compound & symmetry & method & density [g/cm³] & energy above competing phases [meV/atom] \\
\hline
LiNiPO4 & Imma & r2SCAN+U & 4.31 & 56 \\